Relaxed structures from a DFT study of an As vacancy near the interface of pseudomorphic In0.5Ga0.5P on GaAs(001)

They can include metastable forms and reference structures, such as a clean host or a free molecule. Learned potentials proposed many of the starting structures, and made any amorphous part.

A periodic cell (As47Ga76In20P48, charge -1), relaxed in r2SCAN:
191
Lattice="11.3359 0 0 0 11.3359 0 0 0 33.8213" pbc="T T T"
Ga 8.501 2.835 0.646
Ga 2.834 8.503 0.646
Ga 8.5 8.503 0.649
Ga 0.003 0.001 0.684
Ga 5.668 0.001 0.678
Ga 2.829 2.836 0.651
Ga 5.668 5.669 0.681
Ga 11.334 5.67 0.678
As 1.405 1.439 2.094
As 7.073 1.439 2.082
As 4.261 4.231 2.086
As 9.928 4.232 2.082
As 1.405 7.107 2.08
As 7.073 7.107 2.088
As 4.264 9.897 2.082
As 9.93 9.898 2.086
Ga 2.845 0.001 3.495
Ga 8.502 0.004 3.491
Ga 5.666 2.832 3.53
Ga 11.323 2.835 3.536
Ga 2.83 5.67 3.49
Ga 8.502 5.667 3.494
Ga 0.002 8.501 3.529
Ga 5.667 8.504 3.534
As 4.266 1.401 4.941
As 9.893 1.419 4.941
As 1.423 4.253 4.924
As 7.087 4.254 4.929
As 4.238 7.083 4.93
As 9.921 7.073 4.93
As 1.419 9.935 4.922
As 7.092 9.932 4.93
Ga 2.829 2.818 6.349
Ga 5.659 5.662 6.349
Ga 8.51 8.509 6.347
Ga 0.003 0.016 6.353
Ga 5.701 0.006 6.394
Ga 8.467 2.829 6.39
Ga 0.002 5.654 6.362
Ga 2.83 8.519 6.356
As 7.084 7.087 7.744
As 1.415 1.419 7.779
As 4.25 4.228 7.759
As 9.924 4.225 7.78
As 1.415 7.091 7.761
As 4.245 9.944 7.78
As 9.92 9.941 7.761
As 7.084 1.419 7.871
Ga 2.836 0.024 9.241
Ga 11.331 2.811 9.24
Ga 2.838 5.653 9.165
Ga 8.488 5.654 9.165
Ga 5.68 8.517 9.163
Ga 11.33 8.524 9.172
Ga 8.602 0.026 9.288
Ga 5.567 2.809 9.287
As 4.295 7.045 10.545
As 9.875 7.129 10.547
As 7.106 4.207 10.588
As 1.397 4.284 10.592
As 1.433 9.893 10.604
As 7.06 9.96 10.586
As 10.125 1.335 10.787
As 4.045 1.504 10.785
Ga 11.296 5.724 11.938
Ga 2.87 8.442 11.94
Ga 5.609 0.041 11.988
Ga 8.559 2.793 11.993
Ga 5.69 5.639 11.983
Ga 8.476 8.53 11.987
Ga 2.437 2.923 12.402
Ga 0.396 11.257 12.42
As 7.089 1.408 13.394
As 4.24 4.291 13.405
As 9.95 4.268 13.362
As 1.421 7.075 13.386
As 7.091 7.074 13.385
As 4.214 9.908 13.357
As 9.916 9.897 13.405
Ga 0.446 2.904 14.357
Ga 2.399 11.25 14.412
Ga 8.566 0.038 14.816
Ga 5.602 2.795 14.77
Ga 8.495 5.63 14.818
Ga 2.877 5.719 14.845
Ga 11.289 8.446 14.798
Ga 5.676 8.531 14.775
As 4.057 1.34 15.997
As 10.137 1.533 15.994
As 7.053 4.188 16.183
As 1.434 4.252 16.179
As 4.3 7.144 16.229
As 9.892 7.067 16.225
As 1.369 9.861 16.188
As 7.089 9.933 16.182
Ga 5.577 0.017 17.481
Ga 11.325 0.03 17.525
Ga 8.594 2.815 17.512
Ga 2.846 2.805 17.558
Ga 11.329 5.647 17.588
Ga 5.684 5.653 17.596
Ga 2.841 8.52 17.625
Ga 8.486 8.515 17.627
P 7.143 1.333 18.804
P 1.473 1.33 18.895
P 4.195 4.312 18.895
P 9.868 4.314 18.91
P 1.474 6.996 18.907
P 7.142 6.999 18.927
P 4.192 10.023 18.913
P 9.864 10.026 18.89
Ga 2.829 0.016 20.342
Ga 8.472 0.005 20.299
In 0.007 2.818 20.32
In 5.704 2.825 20.279
Ga 2.835 5.653 20.332
Ga 8.509 5.66 20.344
In 0 8.516 20.305
In 5.66 8.509 20.32
P 4.141 1.442 21.741
P 9.768 1.425 21.739
P 9.796 7.105 21.749
P 7.213 9.911 21.748
P 1.548 4.231 21.756
P 7.216 4.231 21.753
P 4.115 7.096 21.75
P 1.547 9.91 21.754
In 5.667 0.003 23.161
In 11.323 0.001 23.153
Ga 2.846 2.835 23.18
Ga 8.502 2.831 23.184
In 0.003 5.67 23.16
In 5.667 5.667 23.156
Ga 2.83 8.501 23.184
Ga 8.503 8.505 23.179
P 1.534 1.416 24.592
P 7.202 1.417 24.606
P 4.136 4.253 24.606
P 9.803 4.251 24.6
P 1.534 7.085 24.606
P 7.202 7.086 24.598
P 4.133 9.918 24.601
P 9.8 9.919 24.604
Ga 2.83 0 26.016
Ga 8.501 0.001 26.023
In 0.004 2.834 26.029
In 5.669 2.835 26.036
Ga 2.835 5.669 26.023
Ga 8.502 5.669 26.018
In 5.669 8.502 26.031
In 11.335 8.503 26.035
P 4.131 1.405 27.453
P 9.804 1.407 27.454
P 1.534 4.263 27.455
P 7.203 4.264 27.456
P 4.135 7.075 27.456
P 9.801 7.074 27.455
P 1.533 9.932 27.455
P 7.201 9.931 27.456
In 0 0.002 28.908
In 5.666 0.001 28.908
Ga 2.833 2.834 28.858
Ga 8.503 2.835 28.858
In -0.001 5.668 28.908
In 5.668 5.669 28.909
Ga 2.834 8.504 28.859
Ga 8.501 8.502 28.859
P 1.547 1.444 30.308
P 7.215 1.444 30.307
P 4.12 4.225 30.307
P 9.788 4.226 30.308
P 1.547 7.112 30.307
P 7.215 7.112 30.308
P 4.119 9.895 30.308
P 9.788 9.894 30.307
Ga 2.833 0.002 31.713
Ga 8.502 0.001 31.712
Ga 2.834 5.669 31.712
Ga 8.501 5.669 31.712
In -0.001 2.834 31.758
In 5.666 2.835 31.758
In -0.001 8.504 31.758
In 5.668 8.503 31.757
P 4.187 1.329 33.166
P 9.859 1.327 33.166
P 1.477 4.342 33.163
P 7.145 4.343 33.163
P 4.19 6.995 33.163
P 9.856 6.997 33.163
P 1.478 10.01 33.164
P 7.146 10.01 33.163

A periodic cell (As47Ga76In20P48, net moment 1 μB), relaxed in r2SCAN:
191
Lattice="11.3359 0 0 0 11.3359 0 0 0 33.8213" pbc="T T T"
Ga 2.845 2.822 0.639
Ga 8.512 2.825 0.635
Ga 2.844 8.492 0.635
Ga 8.512 8.492 0.638
Ga 0.01 5.659 0.668
Ga 5.679 5.659 0.671
Ga 0.013 11.327 0.672
Ga 5.679 11.327 0.668
As 1.424 1.422 2.081
As 7.088 1.426 2.071
As 4.277 4.215 2.074
As 9.944 4.217 2.072
As 1.42 7.093 2.071
As 7.089 7.093 2.077
As 4.278 9.883 2.071
As 9.945 9.883 2.074
Ga 0.014 2.822 3.512
Ga 5.685 2.818 3.513
Ga 2.848 5.653 3.469
Ga 8.519 5.653 3.476
Ga 0.017 8.486 3.513
Ga 5.683 8.489 3.514
Ga 2.857 11.315 3.48
Ga 8.519 11.324 3.468
As 4.276 1.388 4.918
As 9.932 1.393 4.91
As 1.44 4.243 4.91
As 7.112 4.236 4.916
As 4.263 7.058 4.909
As 9.938 7.057 4.916
As 1.444 9.9 4.917
As 7.111 9.912 4.909
Ga 2.85 2.809 6.324
Ga 8.525 2.812 6.34
Ga 0.024 5.648 6.344
Ga 5.684 5.647 6.327
Ga 2.852 8.466 6.343
Ga 8.525 8.489 6.325
Ga 0.027 11.323 6.328
Ga 5.707 11.321 6.348
As 4.268 4.221 7.741
As 7.109 7.064 7.734
As 4.271 9.901 7.742
As 9.95 9.904 7.742
As 1.434 1.404 7.75
As 7.133 1.394 7.784
As 9.954 4.217 7.762
As 1.443 7.044 7.782
Ga 5.692 8.481 9.144
Ga 0.03 2.806 9.205
Ga 5.678 2.816 9.166
Ga 2.85 5.587 9.206
Ga 8.527 5.646 9.151
Ga 0.02 8.496 9.169
Ga 2.854 11.318 9.162
Ga 8.589 11.323 9.212
As 4.255 1.401 10.586
As 7.112 4.224 10.568
As 4.279 7.052 10.553
As 9.946 7.062 10.568
As 1.437 9.919 10.59
As 7.121 9.893 10.554
As 10.048 1.367 10.688
As 1.47 4.131 10.68
Ga 2.872 8.485 11.947
Ga 5.685 11.3 11.943
Ga 8.511 2.777 11.971
Ga 5.688 5.648 11.97
Ga 0.057 5.66 11.967
Ga 8.524 8.486 11.975
Ga 0.217 0.007 12.229
Ga 2.832 2.633 12.216
As 9.882 4.292 13.348
As 7.06 1.41 13.386
As 4.259 4.264 13.395
As 1.421 7.107 13.386
As 7.061 7.109 13.38
As 9.913 9.917 13.396
As 4.185 9.988 13.351
Ga 2.506 0.314 14.277
Ga 5.638 2.838 14.805
Ga 2.846 5.7 14.784
Ga 8.46 5.707 14.838
Ga 11.33 8.528 14.806
Ga 5.612 8.557 14.768
Ga 8.469 11.323 14.786
Ga 11.12 3.049 14.98
As 4.114 1.407 16.056
As 1.436 10.039 16.059
As 9.889 1.413 16.223
As 7.054 4.243 16.215
As 1.43 4.268 16.22
As 4.243 7.136 16.203
As 9.913 7.124 16.215
As 7.041 9.916 16.204
Ga 5.571 0.029 17.526
Ga 2.844 2.806 17.615
Ga 5.647 5.692 17.608
Ga 11.306 5.702 17.626
Ga 8.475 8.521 17.641
Ga 2.804 8.595 17.56
Ga 0.024 11.323 17.583
Ga 8.464 2.862 17.66
P 1.455 1.347 18.928
P 7.079 1.341 18.892
P 4.171 4.346 18.913
P 9.85 4.346 18.941
P 7.121 7.017 18.935
P 1.464 7.058 18.893
P 4.166 10.031 18.915
P 9.849 10.025 18.914
Ga 8.467 0.017 20.338
In 5.645 2.853 20.341
Ga 2.814 5.699 20.34
In 5.641 8.527 20.335
In 11.315 8.523 20.341
Ga 2.814 0.018 20.366
In 11.325 2.842 20.354
Ga 8.483 5.685 20.374
P 4.105 1.445 21.772
P 9.759 1.44 21.759
P 7.197 4.248 21.772
P 1.537 4.263 21.761
P 4.103 7.114 21.763
P 9.777 7.114 21.772
P 1.531 9.919 21.772
P 7.198 9.921 21.762
In 5.655 0.014 23.183
In 11.313 0.013 23.177
Ga 8.486 2.843 23.204
Ga 2.821 2.853 23.201
In 5.65 5.684 23.179
In 11.324 5.681 23.184
Ga 2.818 8.513 23.204
Ga 8.486 8.517 23.201
P 1.52 1.429 24.607
P 7.192 1.425 24.617
P 4.124 4.261 24.615
P 9.792 4.257 24.612
P 1.525 7.094 24.617
P 7.191 7.095 24.612
P 4.124 9.926 24.613
P 9.79 9.927 24.615
Ga 2.824 0.008 26.028
Ga 8.493 0.007 26.035
In 5.659 2.843 26.048
In 11.327 2.842 26.047
Ga 2.826 5.675 26.036
Ga 8.493 5.675 26.031
In 5.659 8.51 26.048
In 11.327 8.51 26.048
P 4.129 1.407 27.459
P 9.799 1.408 27.462
P 1.53 4.266 27.462
P 7.199 4.266 27.462
P 4.131 7.076 27.462
P 9.798 7.075 27.46
P 1.53 9.935 27.46
P 7.198 9.934 27.463
In 5.665 0.003 28.913
In 11.334 0.003 28.914
Ga 2.832 2.835 28.863
Ga 8.5 2.835 28.863
In 5.666 5.67 28.915
In 11.333 5.67 28.914
Ga 2.832 8.504 28.863
Ga 8.5 8.503 28.863
P 1.551 1.44 30.309
P 7.219 1.44 30.309
P 4.122 4.221 30.308
P 9.791 4.222 30.309
P 1.551 7.108 30.309
P 7.219 7.108 30.309
P 4.122 9.89 30.308
P 9.791 9.89 30.308
Ga 2.839 5.663 31.709
Ga 8.506 5.664 31.709
Ga 2.838 11.332 31.709
Ga 8.507 11.331 31.709
In 0.004 2.83 31.755
In 5.672 2.831 31.755
In 0.004 8.499 31.755
In 5.672 8.498 31.754
P 4.198 1.318 33.159
P 9.868 1.318 33.16
P 1.488 4.331 33.161
P 7.155 4.333 33.159
P 4.199 6.986 33.159
P 9.866 6.987 33.158
P 1.487 10.001 33.159
P 7.156 10 33.159

A periodic cell (As47Ga76In20P48, charge +1), relaxed in r2SCAN:
191
Lattice="11.3359 0 0 0 11.3359 0 0 0 33.8213" pbc="T T T"
Ga 2.831 2.848 0.629
Ga 8.499 2.848 0.628
Ga 2.832 8.516 0.628
Ga 8.499 8.516 0.629
Ga 5.665 0.014 0.66
Ga 11.332 0.017 0.667
Ga 5.665 5.683 0.664
Ga 11.333 5.682 0.66
As 1.401 1.462 2.075
As 7.068 1.456 2.065
As 4.256 4.249 2.069
As 9.925 4.25 2.067
As 1.4 7.124 2.065
As 7.069 7.126 2.071
As 4.259 9.916 2.067
As 9.923 9.917 2.07
Ga 2.834 0.022 3.459
Ga 8.495 0.024 3.459
Ga 5.666 2.856 3.497
Ga 11.332 2.867 3.506
Ga 2.83 5.693 3.458
Ga 8.503 5.693 3.46
Ga 5.667 8.529 3.503
Ga 11.334 8.524 3.498
As 4.246 1.436 4.903
As 9.908 1.437 4.9
As 1.411 4.304 4.913
As 7.086 4.284 4.897
As 4.238 7.107 4.902
As 9.911 7.109 4.907
As 1.418 9.951 4.899
As 7.084 9.958 4.911
Ga 5.664 0.034 6.33
Ga 11.33 0.026 6.31
Ga 2.824 2.863 6.301
Ga 8.502 2.869 6.309
Ga -0.001 5.725 6.341
Ga 5.669 5.702 6.305
Ga 2.832 8.536 6.315
Ga 8.504 8.538 6.318
As 1.412 1.443 7.725
As 7.102 1.446 7.748
As 4.24 4.285 7.717
As 9.918 4.284 7.737
As 7.08 7.121 7.729
As 4.236 9.954 7.749
As 9.923 9.956 7.75
As 1.399 7.177 7.778
Ga 11.309 2.828 9.13
Ga 5.677 2.886 9.115
Ga 2.843 5.729 9.119
Ga 8.505 5.714 9.138
Ga 5.665 8.536 9.141
Ga 2.781 0.006 9.161
Ga 8.527 0.029 9.18
Ga 0.006 8.625 9.241
As 4.271 1.405 10.539
As 1.373 4.299 10.524
As 7.064 4.301 10.544
As 9.942 1.453 10.618
As 4.231 7.14 10.565
As 9.926 7.123 10.57
As 7.084 9.941 10.567
As 1.361 10.11 10.738
Ga 3.073 3.11 11.719
Ga 8.482 2.887 11.939
Ga 5.704 0.032 11.997
Ga 5.681 5.734 11.956
Ga 11.307 5.689 11.998
Ga 2.779 8.539 11.967
Ga 8.531 8.553 11.978
Ga 0.066 0.367 12.338
As 7.136 1.409 13.391
As 9.941 4.203 13.379
As 4.282 4.294 13.417
As 1.423 7.073 13.392
As 7.133 7.083 13.387
As 4.264 9.91 13.363
As 9.945 9.979 13.404
Ga 0.064 2.456 14.431
Ga 5.702 2.803 14.761
Ga 2.777 5.623 14.846
Ga 8.525 5.622 14.828
Ga 5.674 8.45 14.803
Ga 11.309 8.48 14.76
Ga 8.492 11.287 14.867
Ga 3.033 11.092 15.059
As 1.342 4.033 16.047
As 4.281 1.446 16.227
As 9.958 1.408 16.168
As 7.073 4.206 16.211
As 4.246 7.056 16.209
As 9.934 7.073 16.208
As 1.366 9.839 16.249
As 7.058 9.85 16.232
Ga 11.335 5.551 17.529
Ga 2.785 2.818 17.629
Ga 8.522 2.805 17.622
Ga 5.661 5.633 17.623
Ga 5.676 11.285 17.645
Ga 11.312 11.329 17.632
Ga 2.843 8.436 17.677
Ga 8.503 8.458 17.662
P 1.47 1.302 18.941
P 7.154 1.305 18.924
P 4.178 4.293 18.921
P 9.867 4.293 18.922
P 1.456 6.91 18.894
P 7.135 6.964 18.942
P 4.186 9.965 18.95
P 9.862 9.965 18.94
In 5.663 2.8 20.347
In 0.002 8.44 20.335
In 11.333 2.803 20.364
Ga 2.828 5.626 20.373
Ga 8.504 5.631 20.374
In 5.669 8.466 20.372
Ga 2.825 11.304 20.388
Ga 8.502 11.301 20.382
P 4.118 1.401 21.777
P 9.783 1.401 21.781
P 1.542 4.209 21.782
P 7.21 4.205 21.771
P 4.109 7.063 21.775
P 9.785 7.064 21.775
P 1.537 9.859 21.766
P 7.212 9.88 21.783
Ga 2.833 2.808 23.217
Ga 8.496 2.808 23.216
In 5.666 5.64 23.191
In 11.333 5.643 23.199
Ga 2.829 8.473 23.215
Ga 8.502 8.476 23.215
In 5.665 11.313 23.2
In 11.333 11.301 23.188
P 1.528 1.392 24.615
P 7.196 1.399 24.624
P 4.129 4.229 24.621
P 9.794 4.228 24.621
P 1.528 7.065 24.624
P 7.196 7.064 24.618
P 4.126 9.895 24.619
P 9.797 9.896 24.622
Ga 2.832 5.652 26.041
Ga 8.498 5.652 26.041
Ga 2.83 11.318 26.04
Ga 8.499 11.32 26.042
In 5.665 2.819 26.058
In 11.334 2.815 26.051
In 5.666 8.485 26.054
In 11.334 8.486 26.058
P 4.127 1.393 27.465
P 9.797 1.393 27.465
P 1.528 4.25 27.463
P 7.197 4.253 27.467
P 4.128 7.062 27.465
P 9.796 7.061 27.466
P 1.529 9.921 27.467
P 7.196 9.92 27.465
Ga 2.83 2.827 28.865
Ga 8.499 2.828 28.866
In 5.665 5.663 28.917
In 11.334 5.661 28.916
Ga 2.832 8.496 28.866
Ga 8.499 8.496 28.865
In 5.665 11.33 28.917
In 11.334 11.33 28.917
P 1.542 1.443 30.309
P 7.211 1.443 30.309
P 4.114 4.224 30.309
P 9.782 4.224 30.31
P 1.542 7.11 30.309
P 7.211 7.111 30.309
P 4.114 9.892 30.311
P 9.782 9.892 30.31
Ga 2.83 0.005 31.707
Ga 8.5 0.005 31.707
Ga 2.832 5.672 31.706
Ga 8.499 5.673 31.706
In 5.666 2.84 31.752
In 11.334 2.839 31.752
In 5.666 8.507 31.752
In 11.335 8.508 31.753
P 4.184 1.337 33.157
P 9.853 1.337 33.158
P 1.473 4.35 33.157
P 7.141 4.351 33.158
P 4.185 7.005 33.157
P 9.852 7.005 33.157
P 1.473 10.021 33.16
P 7.141 10.018 33.157

A periodic cell (As47Ga76In20P48, charge +2, net moment 1 μB), relaxed in r2SCAN:
191
Lattice="11.3359 0 0 0 11.3359 0 0 0 33.8213" pbc="T T T"
Ga 5.666 0.002 0.646
Ga 11.333 0.002 0.647
Ga 2.833 2.837 0.613
Ga 8.501 2.836 0.611
Ga 5.667 5.671 0.647
Ga 11.334 5.67 0.645
Ga 2.832 8.505 0.611
Ga 8.5 8.504 0.612
As 7.072 1.441 2.049
As 1.404 7.109 2.049
As 1.403 1.442 2.053
As 4.26 4.233 2.053
As 9.927 4.232 2.051
As 7.072 7.109 2.053
As 4.26 9.9 2.051
As 9.927 9.9 2.053
Ga 2.832 0.003 3.431
Ga 8.496 0.002 3.431
Ga 2.832 5.675 3.431
Ga 8.5 5.671 3.432
Ga 5.669 2.838 3.473
Ga 11.333 2.838 3.474
Ga 5.665 8.506 3.475
Ga 11.333 8.502 3.473
As 4.247 1.413 4.875
As 9.907 1.413 4.876
As 1.419 4.267 4.876
As 7.088 4.263 4.88
As 4.244 7.081 4.88
As 9.91 7.08 4.88
As 1.419 9.927 4.875
As 7.086 9.93 4.88
Ga 5.662 0.002 6.282
Ga 2.839 2.846 6.268
Ga 8.501 2.841 6.279
Ga 5.67 5.676 6.284
Ga 11.33 5.671 6.283
Ga 2.833 8.51 6.278
Ga 8.495 8.502 6.28
Ga 11.325 11.332 6.271
As 1.414 1.422 7.682
As 7.078 1.423 7.708
As 4.25 4.257 7.709
As 9.915 4.255 7.713
As 1.412 7.094 7.709
As 7.081 7.091 7.715
As 4.25 9.921 7.714
As 9.914 9.921 7.709
Ga 2.819 0.017 9.085
Ga 0.01 2.826 9.081
Ga 5.678 2.856 9.109
Ga 2.848 5.692 9.106
Ga 8.498 5.673 9.119
Ga 5.666 8.506 9.119
Ga 11.315 8.494 9.11
Ga 8.48 11.324 9.107
As 4.257 1.392 10.538
As 9.899 1.459 10.53
As 1.378 4.272 10.529
As 1.444 9.914 10.54
As 7.084 4.257 10.552
As 4.25 7.097 10.553
As 9.914 7.088 10.552
As 7.075 9.92 10.553
Ga 3.049 3.071 11.761
Ga 11.104 11.127 11.761
Ga 5.687 0.008 11.98
Ga 8.483 2.847 11.982
Ga 5.683 5.691 11.954
Ga 11.324 5.688 11.978
Ga 2.827 8.483 11.983
Ga 8.481 8.489 11.958
As 7.097 1.409 13.394
As 9.927 4.246 13.38
As 4.27 4.286 13.432
As 1.422 7.071 13.394
As 7.092 7.077 13.402
As 4.236 9.937 13.373
As 9.89 9.905 13.432
Ga 5.695 2.826 14.797
Ga 11.31 2.859 14.838
Ga 0.009 8.475 14.797
Ga 5.668 8.501 14.811
Ga 8.484 0.01 14.855
Ga 2.824 5.686 14.855
Ga 8.508 5.662 14.852
Ga 2.965 11.206 15.006
As 9.94 1.421 16.229
As 4.275 1.47 16.248
As 1.425 4.218 16.228
As 7.076 4.23 16.233
As 4.266 7.107 16.235
As 9.93 7.104 16.232
As 1.376 9.884 16.249
As 7.074 9.893 16.234
Ga 5.671 5.667 17.65
Ga 11.327 5.665 17.645
Ga 11.332 0.005 17.671
Ga 2.829 2.838 17.707
Ga 8.503 2.843 17.681
Ga 2.849 8.488 17.696
Ga 8.503 8.499 17.684
Ga 5.68 11.32 17.661
P 1.475 1.331 18.971
P 7.148 1.333 18.959
P 4.201 4.335 18.965
P 9.867 4.33 18.96
P 1.472 6.992 18.959
P 7.142 6.999 18.96
P 4.197 10 18.965
P 9.863 9.997 18.965
In 0 2.833 20.4
In 5.673 2.833 20.396
Ga 2.838 5.665 20.413
Ga 8.502 5.667 20.409
In 0.001 8.496 20.395
In 5.672 8.497 20.397
Ga 2.837 11.333 20.417
Ga 8.504 11.332 20.413
P 4.123 1.427 21.802
P 9.787 1.427 21.803
P 1.549 4.238 21.803
P 7.219 4.238 21.802
P 4.121 7.096 21.802
P 9.789 7.093 21.802
P 1.55 9.902 21.802
P 7.217 9.906 21.802
Ga 2.836 2.833 23.241
Ga 8.503 2.833 23.243
In 0.001 5.667 23.224
In 5.67 5.666 23.222
Ga 2.835 8.5 23.243
Ga 8.503 8.5 23.241
In 0.001 11.333 23.222
In 5.67 11.334 23.224
P 1.535 1.417 24.637
P 7.203 1.419 24.639
P 4.134 4.248 24.638
P 9.802 4.248 24.639
P 1.535 7.086 24.639
P 7.203 7.086 24.638
P 4.134 9.916 24.639
P 9.802 9.915 24.638
Ga 2.834 -0.001 26.057
Ga 8.502 -0.001 26.057
In 0.001 2.833 26.072
In 5.668 2.833 26.073
Ga 2.835 5.667 26.057
Ga 8.502 5.667 26.057
In 0 8.501 26.073
In 5.669 8.501 26.073
P 4.133 1.404 27.475
P 9.802 1.404 27.475
P 1.534 4.264 27.475
P 7.202 4.264 27.475
P 4.133 7.072 27.475
P 9.801 7.072 27.475
P 1.534 9.932 27.475
P 7.202 9.932 27.475
In 0 0 28.923
In 5.668 0 28.923
Ga 2.834 2.834 28.87
Ga 8.502 2.834 28.87
In 0 5.668 28.923
In 5.668 5.668 28.923
Ga 2.834 8.502 28.871
Ga 8.502 8.502 28.87
P 1.548 1.444 30.31
P 7.216 1.444 30.311
P 4.118 4.226 30.311
P 9.786 4.226 30.311
P 1.548 7.112 30.311
P 7.216 7.113 30.31
P 4.118 9.894 30.311
P 9.786 9.893 30.311
Ga 2.833 0.002 31.701
Ga 8.501 0.001 31.701
In -0.001 2.835 31.746
In 5.667 2.835 31.746
Ga 2.833 5.669 31.701
Ga 8.501 5.67 31.701
In -0.001 8.503 31.746
In 5.667 8.503 31.746
P 9.856 1.329 33.15
P 1.477 4.343 33.15
P 7.145 4.343 33.15
P 4.188 6.997 33.15
P 9.856 6.997 33.15
P 1.476 10.012 33.15
P 7.144 10.011 33.15
P 4.187 1.329 33.15

A periodic cell (As47Ga76In20P48, charge +3), relaxed in r2SCAN:
191
Lattice="11.3359 0 0 0 11.3359 0 0 0 33.8213" pbc="T T T"
Ga 5.667 0.001 0.636
Ga 11.335 0 0.637
Ga 2.835 2.836 0.603
Ga 8.502 2.835 0.601
Ga 0 5.668 0.636
Ga 5.668 5.669 0.637
Ga 2.834 8.504 0.601
Ga 8.501 8.503 0.602
As 1.406 1.44 2.042
As 7.074 1.44 2.04
As 4.262 4.232 2.043
As 9.929 4.231 2.042
As 1.406 7.108 2.04
As 7.074 7.108 2.043
As 4.262 9.898 2.042
As 9.928 9.898 2.043
Ga 2.833 0.002 3.413
Ga 8.497 0 3.414
Ga 2.835 5.674 3.414
Ga 8.502 5.67 3.416
Ga -0.001 2.836 3.457
Ga 5.672 2.837 3.458
Ga 5.667 8.504 3.459
Ga 11.334 8.5 3.458
As 4.248 1.411 4.861
As 9.909 1.411 4.861
As 1.421 4.265 4.861
As 7.09 4.263 4.867
As 4.247 7.08 4.867
As 9.911 7.079 4.867
As 1.421 9.926 4.861
As 7.088 9.927 4.867
Ga 2.844 2.847 6.244
Ga 11.324 11.328 6.248
Ga 8.506 2.84 6.254
Ga 5.673 5.676 6.264
Ga 11.331 5.666 6.258
Ga 2.837 8.51 6.254
Ga 8.495 8.498 6.26
Ga 5.661 11.334 6.258
As 1.415 1.421 7.66
As 7.081 1.421 7.683
As 4.253 4.256 7.693
As 9.916 4.255 7.697
As 1.415 7.091 7.683
As 7.083 7.089 7.703
As 4.253 9.918 7.699
As 9.915 9.918 7.693
Ga 0.013 2.822 9.049
Ga 2.818 0.017 9.052
Ga 5.69 2.855 9.077
Ga 2.852 5.699 9.076
Ga 8.5 5.671 9.099
Ga 5.667 8.504 9.1
Ga 11.316 8.481 9.077
Ga 8.473 11.32 9.076
As 4.269 1.386 10.513
As 9.895 1.46 10.508
As 1.376 4.275 10.507
As 7.086 4.255 10.537
As 4.253 7.095 10.54
As 9.915 7.086 10.538
As 1.451 9.901 10.513
As 7.077 9.918 10.54
Ga 3.122 3.134 11.668
Ga 11.038 11.05 11.664
Ga 5.687 5.691 11.939
Ga 8.481 8.485 11.943
Ga 5.698 0.011 11.963
Ga 8.466 2.829 11.963
Ga 0.006 5.705 11.959
Ga 2.824 8.473 11.967
As 9.885 4.289 13.349
As 7.09 1.41 13.39
As 4.271 4.285 13.427
As 1.422 7.077 13.39
As 7.088 7.08 13.39
As 4.261 9.912 13.357
As 9.89 9.905 13.427
Ga 8.464 0.003 14.838
Ga 5.702 2.83 14.794
Ga 2.832 5.706 14.838
Ga 0.005 8.468 14.793
Ga 5.684 8.486 14.816
Ga 8.478 5.691 14.86
Ga 11.044 3.127 15.089
Ga 3.124 11.046 15.145
As 7.07 4.231 16.241
As 4.267 7.104 16.243
As 9.927 7.11 16.24
As 7.076 9.892 16.242
As 9.908 1.394 16.262
As 4.287 1.478 16.263
As 1.452 4.247 16.259
As 1.368 9.868 16.266
Ga 0.014 0.007 17.708
Ga 2.827 2.82 17.746
Ga 8.478 2.847 17.718
Ga 5.669 5.667 17.665
Ga 11.322 5.689 17.681
Ga 2.852 8.475 17.725
Ga 8.502 8.5 17.7
Ga 5.692 11.318 17.687
P 1.474 1.332 19.001
P 7.141 1.334 18.986
P 4.198 4.333 18.975
P 9.864 4.333 18.972
P 1.472 6.998 18.986
P 7.141 7 18.968
P 4.2 9.997 18.978
P 9.863 10 18.974
In 5.665 2.837 20.425
In 11.328 2.841 20.428
Ga 2.838 5.661 20.437
Ga 8.499 5.67 20.427
In 5.675 8.494 20.418
In 11.332 8.503 20.423
Ga 2.844 11.326 20.443
Ga 8.507 11.332 20.436
P 4.122 1.425 21.818
P 9.786 1.427 21.817
P 1.549 4.239 21.818
P 7.219 4.241 21.813
P 4.121 7.094 21.813
P 9.786 7.093 21.813
P 1.551 9.903 21.817
P 7.218 9.906 21.813
In -0.001 5.669 23.243
In 5.67 5.667 23.241
In 0.001 11.334 23.241
In 5.672 11.333 23.244
Ga 2.835 2.832 23.26
Ga 8.501 2.834 23.259
Ga 2.836 8.497 23.26
Ga 8.503 8.5 23.258
P 1.535 1.419 24.647
P 7.204 1.42 24.648
P 4.134 4.247 24.647
P 9.801 4.248 24.647
P 1.535 7.087 24.648
P 7.203 7.088 24.647
P 4.135 9.914 24.647
P 9.802 9.915 24.646
Ga 8.503 -0.001 26.067
In 0 2.833 26.085
In 5.668 2.833 26.085
Ga 2.835 5.667 26.067
Ga 8.502 5.668 26.067
In 0.001 8.502 26.085
In 5.669 8.501 26.085
Ga 2.835 11.334 26.067
P 4.134 1.403 27.479
P 9.802 1.403 27.48
P 1.535 4.264 27.48
P 7.203 4.265 27.48
P 4.134 7.07 27.48
P 9.802 7.071 27.48
P 1.535 9.932 27.48
P 7.203 9.932 27.479
In 0.001 0 28.928
In 5.668 0 28.928
Ga 2.834 2.834 28.874
Ga 8.502 2.834 28.874
In 0 5.668 28.928
In 5.668 5.668 28.928
Ga 2.834 8.502 28.874
Ga 8.502 8.502 28.874
P 1.549 1.444 30.31
P 7.217 1.444 30.311
P 4.119 4.224 30.311
P 9.787 4.224 30.311
P 1.549 7.112 30.311
P 7.217 7.112 30.311
P 4.119 9.893 30.311
P 9.787 9.893 30.311
Ga 2.834 0.001 31.698
Ga 8.502 0 31.698
In 0.001 2.834 31.743
In 5.668 2.835 31.743
Ga 2.834 5.669 31.698
Ga 8.502 5.669 31.698
In 0 8.502 31.743
In 5.668 8.502 31.743
P 4.189 1.328 33.145
P 9.858 1.327 33.145
P 1.479 4.342 33.145
P 7.146 4.342 33.145
P 4.189 6.996 33.145
P 9.857 6.995 33.145
P 1.478 10.01 33.145
P 7.146 10.01 33.146
